DFT results

DFT-PBEsol gives hexagonal Hf$_2$BBi (P6$_3$/mmc, No. 194) an incompressibility of 120 GPa.
DFT-r2SCAN gives monoclinic ZrCrMn (Pm, No. 6) an incompressibility of 89 GPa.
DFT-r2SCAN gives CaCu3Mn2Ru2O12 (C2/m) an incompressibility of 217 GPa.
r2SCAN+U+rVV10 gives orthorhombic NiPt$_3$O$_6$ (Cmmm, No. 65) an incompressibility of 229 GPa.